First-principles data

Calculations on ordered PbZr<sub>0.5</sub>Ti<sub>0.5</sub>O<sub>3</sub> (#99) with HSE yield a computed min. direct gap of 4.054 eV.

With HSE06@PBE, we obtain for ordered Sn<sub>0.5</sub>Si<sub>0.5</sub>O<sub>2</sub> (#31) (+1.5% isotropic strain within the (100) plane) a computed min. direct gap of 3.645 eV.